First-principles data

We ran DFT (LDA) on 1T-PdSe2 (P-3m1) and found that its net magnetic moment μ is 0.0 μB/atom. We ran r²SCAN+D4 on ordered LiI$_{0.4}$Br$_{0.6}$ (C2/m) and found that its calculated VBM–CBM gap is 4.8 eV. When RbMgAlF$_6$ (Imma) is calculated with r²SCAN+rVV10, the average volume per atom is 14 Å3/atom. We ran DFT-r2SCAN on KAuS (Cmcm) and found that its mass per unit volume is 5.38 g/cm3, its energy relative to the most stable decomposition products is -20 meV/atom and its cohesion energy is 3.29 eV per atom.